C on O's site in rutile SnO2 [P42/mnm] (net spin 1 μB at charge +3 and 0 μB at charge +2) was studied in DD-r2SCAN (remark: it has rearranged away from the named sites; the same atoms are lower as another defect), where its generalized coordinate change ΔQ, charge states +3/+2 equals 10.51 amu^½ Å and its peak atomic displacement for the +3/+2 charge-state pair equals 0.76 Å.
In on Si's site next to Pt on Si's site in diamond cubic Si [Fd-3m] (net spin 1 μB at charge 0 and 0 μB at charge -1) was studied in HSE06, where its generalized coordinate change ΔQ, charge states 0/-1 equals 2.94 amu^½ Å and its peak atomic displacement for the 0/-1 charge-state pair equals 0.15 Å.
Within HISS, Tc on Al's site in α-Al2O3 [R-3c] (net spin 3 μB at charge +1 and 2 μB at charge 0) is found to have a generalized coordinate change ΔQ, charge states +1/0 of 0.94 amu^½ Å and a peak atomic displacement for the +1/0 charge-state pair of 0.08 Å.
B on Si's site next to Ge on Si's site in alpha-quartz SiO2 [P3221] (net spin 1 μB at charge -2 and 0 μB at charge -3, in a metastable form at charge -3) was studied in DD-r2SCAN (remark: one charge is never the lowest (negative U); the pair isn't bound at some charges; an unsure charge correction), where its generalized coordinate change ΔQ, charge states -2/-3 equals 4.80 amu^½ Å and its peak atomic displacement for the -2/-3 charge-state pair equals 0.75 Å.
Within HSE06, the N_O defect in ferroelectric orthorhombic HfO2 (O site, CN = 3 (Hf), d_avg = 2.10 Å, M = 0 μB (q = +3), 1 μB (q = +2)) (remark: it has rearranged away from the named sites) is found to have a generalized coordinate change ΔQ, charge states +3/+2 of 5.35 amu^½ Å and a peak atomic displacement for the +3/+2 charge-state pair of 0.64 Å.
Within HSE06, a Hf_In-V_Ga pair in InGaZnO4 [P2/m] (cation-ordered structure, In site coordinated by 6 O, average distance 2.19 Å, total magnetic moment 2 μB for q = 0 and 1 μB for q = -1) (remark: one charge is never the lowest (negative U)) is found to have a generalized coordinate change ΔQ, charge states 0/-1 of 3.25 amu^½ Å and a peak atomic displacement for the 0/-1 charge-state pair of 0.22 Å.
The Sn_Zr defect in monoclinic ZrO2 [P21/c] (total magnetic moment 1 μB for q = +1 and 0 μB for q = 0) was studied in HISS, where its generalized coordinate change ΔQ, charge states +1/0 equals 2.89 amu^½ Å and its peak atomic displacement for the +1/0 charge-state pair equals 0.18 Å.
Within DD-r2SCAN, a Li_Ga-H_i pair in beta-Ga2O3 (Ga site, CN = 4 (O), d_avg = 1.84 Å, M = 2 μB (q = +1), 1 μB (q = 0)) is found to have a generalized coordinate change ΔQ, charge states +1/0 of 2.40 amu^½ Å and a peak atomic displacement for the +1/0 charge-state pair of 0.20 Å.
The Cr_B defect in cubic BN (total magnetic moment 4 μB for q = -1 and 5 μB for q = -2) was studied in DD-r2SCAN, where its generalized coordinate change ΔQ, charge states -1/-2 equals 0.47 amu^½ Å and its peak atomic displacement for the -1/-2 charge-state pair equals 0.07 Å.
Within r2SCAN, the Sb_N defect in wurtzite AlN [P63mc] (total magnetic moment 0 μB for q = 0 and 1 μB for q = -1) (remark: one charge would lose its carrier to a band) is found to have a generalized coordinate change ΔQ, charge states 0/-1 of 2.32 amu^½ Å and a peak atomic displacement for the 0/-1 charge-state pair of 0.19 Å.
Within DD-r2SCAN, the Sn_Mg defect in periclase (MgO) (total magnetic moment 1 μB for q = +1 and 0 μB for q = 0) (remark: one charge is never the lowest (negative U)) is found to have a generalized coordinate change ΔQ, charge states +1/0 of 1.28 amu^½ Å and a peak atomic displacement for the +1/0 charge-state pair of 0.12 Å.